Computed values

DFT (r2SCAN) gives cubic HfTa₃CN₃ (Pm3̄m, #221) a ν (Hill average) of 0.287, a vL (polycrystal) of 6.149 km/s, a polycrystalline shear wave velocity of 3.362 km/s and a Debye temperature (elastic) of 502.3 K.
DFT (PBEsol) gives LiTiPtAl (F-43m) a ν (Hill average) of 0.247, a vL (polycrystal) of 5.700 km/s, a polycrystalline shear wave velocity of 3.304 km/s and a Debye temperature (elastic) of 452.4 K.